monoclinic Li4Sr3Ge2N6 (space group C2/m, no. 12), hole carriers / HSE06 + spin-orbit coupling / absolute Seebeck coefficient S(T = 600 K) at doping level N = 1e+18 cm⁻³: 680 uV/K / absolute Seebeck coefficient S(T = 600 K) at doping level N = 1e+19 cm⁻³: 481 uV/K / absolute Seebeck coefficient S(T = 600 K) at doping level N = 1e+20 cm⁻³: 285 uV/K / absolute Seebeck coefficient S(T = 600 K) at doping level N = 1e+21 cm⁻³: 113 uV/K